crystal, symmetry, system, method, remark, result
Ag1 Lu1 S1 Se1, R-3m, +3% biaxial strain in the (11-20) plane, r2SCAN+D3(BJ), -, volume 22.5 Å³/atom
β1-Cu3Al, -, -1% biaxial strain in the (111) plane, PET-OMat-S (machine-learned potential), without LO-TO splitting, highest zone-center phonon frequency 300 cm-1
S1 Te1 W1, P-3m1, +2.4% biaxial strain in the (0001) plane, PET-MAD-S 1.6+D3(BJ) (machine-learned potential), -, "energy relative to the unstrained cell 13.05 meV/atom; mean in-plane stress, positive in tension 3.902 GPa"
Hf1 N3 Na1 Zr1, C2/m, -, SOGGA, doubtful, hole mass (harmonic mean over directions) 0.463 m_e
Cs1 Hg2 Rb1 S4 Tl2, P2, -, DFT-HSE06, -, formation energy -0.62 eV/atom
Bi1 Li1 O6 Sc2, R3, at 8 GPa, vdW-DF2, -, computed smallest direct gap 1.587 eV
Br6 Pt1 Ra1, R-3m, -, optB86b-vdW, doubtful, mean electron effective mass 0.36 m_e
Cu2SnSiS4, I-42m, -, DFT-PBEsol, -, formation energy -0.43 eV/atom
CoBiS, Pmn21, +2.25% biaxial strain in the (010) plane, DFT-r2SCAN, -, volume 18.7 Å³/atom
Al1 In3 N3 Sb1, Cm, -, DFT-PBEsol, without LO-TO splitting, highest zone-center phonon frequency 628 cm-1
Au2 Ca1 Sb2 Sr3, P-4m2, -, SOGGA, -, volume 28.0 Å³/atom
Cd1 Ga4 O8 Zn1, C2/m, +1.2% shear strain between [001] and [010], DFT-r2SCAN, without LO-TO splitting, highest zone-center phonon frequency 701 cm-1